Computed values

With HISS+SOC, we obtain for the (010) face of Ga4P3Sb (Cm, #8) (7.9 Å slab) a calculated smallest valence-to-conduction band gap at the same k-point of 2.258 eV.
With r²SCAN, we obtain for an aluminum-on-indium substitution (site 2 of 3) in Ag2In5 (I4/mmm, #139) (site fraction 1/25) a DOS near EF (about ±0.4 eV) of 0.379 states/eV per atom.
Calculations on Cd2OS (P3m1, #156) with OFR2 yield a calculated occupied-unoccupied gap of 0.000 eV.
Calculations on Ca3Cu4Si2 (C2/m, #12) with GGA-PBEsol yield a formation energy of -0.29 eV atom⁻¹.